Simulation summary

orthorhombic Al4PtSc (No. 63)
functional: DFT (r2SCAN)
mean atoms-in-molecules (AIM) charge on Sc: 1.50 e
mean atoms-in-molecules (AIM) charge on Pt: -4.35 e
mean atoms-in-molecules (AIM) charge on Al: 0.71 e

orthorhombic Mn2ScSiC (No. 63)
functional: DFT (r2SCAN)
mean atoms-in-molecules (AIM) charge on Sc: 1.72 e
mean atoms-in-molecules (AIM) charge on Mn: 0.26 e
mean atoms-in-molecules (AIM) charge on Si: -0.71 e
mean atoms-in-molecules (AIM) charge on C: -1.54 e

orthorhombic Au3La2Sb (No. 25)
functional: DFT (r2SCAN)
La 5d contribution to N(EF) in states per eV per La atom: 0.75
La 4f contribution to N(EF) in states per eV per La atom: 0.085
Au 5d contribution to N(EF) in states per eV per Au atom: 0.043
Sb 5s contribution to N(EF) in states per eV per Sb atom: 0.020
Sb 5p contribution to N(EF) in states per eV per Sb atom: 0.15

tetragonal Au5Y4Ca (No. 123)
functional: DFT (r2SCAN)
plasma frequency ωp: 4.85 eV
√⟨v_F²⟩: 6.24 ×10⁵ m/s
resistivity–mean free path product (ρλ): 13.8 ×10⁻¹⁶ Ω m²
lowest plasma frequency ωp: 4.16 eV
largest principal value of ωp: 5.16 eV
ρλ product along the best axis: 12.2 ×10⁻¹⁶ Ω m²

C8H11Cl2O2PPd (P-1)
functional: hybrid DFT (HSE06)
calculated band gap Eg: 3.84 eV

hexagonal BiLa3N (No. 194)
functional: r2SCAN+rVV10
local magnetic moment on La: 0.05 μB

tetragonal PdZrHf (No. 123)
functional: DFT (r2SCAN)
C11: 224 GPa
C12: 88.7 GPa
C13: 113 GPa
C33: 162 GPa
C44: 68.7 GPa
C66: 53.8 GPa

rhombohedral IrIn2MgO6 (No. 146)
functional: DFT (r2SCAN)
average atomic basin volume of magnesium from Bader analysis: 4.7 Å^3
average atomic basin volume of indium from Bader analysis: 12.1 Å^3
average atomic basin volume of iridium from Bader analysis: 12.2 Å^3
average atomic basin volume of oxygen from Bader analysis: 12.5 Å^3

tetragonal ZnRh9W2 (No. 123)
functional: DFT (r2SCAN)
plasma frequency ωp: 4.80 eV
√⟨v_F²⟩: 4.29 ×10⁵ m/s
resistivity–mean free path product (ρλ): 9.77 ×10⁻¹⁶ Ω m²
lowest plasma frequency ωp: 3.79 eV
largest principal value of ωp: 5.23 eV
ρλ product along the best axis: 8.19 ×10⁻¹⁶ Ω m²

monoclinic Ba3Sb2O6 (No. 12)
functional: DFT (r2SCAN)
calculated band gap Eg: 1.57 eV

orthorhombic TiRbCs2Br6 (No. 59)
functional: r2SCAN+U+rVV10
EFG Vzz (Cs): 3.05 ×10²¹ V/m²
EFG asymmetry parameter η at the Cs site: 0.05
absolute value of eQV_zz/h at the cesium nucleus: 0.253 MHz
highest zero-field quadrupole resonance frequency of the Cs nuclei: 0.054 MHz
EFG Vzz (Rb): 1.62 ×10²¹ V/m²
EFG asymmetry parameter η at the Rb site: 0.54

YFeAl4 (Pmma)
functional: DFT (r2SCAN)
max. atomic-sphere spin moment ms: 1.35 μB